DFT results

Q: What does HSE06 on r2SCAN+rVV10 geometries give for Y,Ce-codoped polar orthorhombic (Pca2_1) Hf₀.₅Zr₀.₅O₂ with Y on 6.25% and Ce on 3.12% of the cation sites and compensating vacancies on 1.56% of the O sites (0 GPa, one Zr₁₅Hf₁₄Y₂CeO₆₃ quasirandom supercell, spatially uniform +P to −P switching, tetragonal pathway)?
A: The calculated band gap (at the transition state) is 3.99 eV.

Q: What does HSE06 on r2SCAN+rVV10 geometries give for monoclinic ZrO₂ of space group P21/c doped with Y at a 6.25% cation-site fraction and F at a 3.12% anion-site fraction (fully relaxed, single Zr₃₀Y₂O₆₂F₂ SQS) (remark: not checked against measurements)?
A: The calculated band gap (counting any defect levels) is 5.30 eV.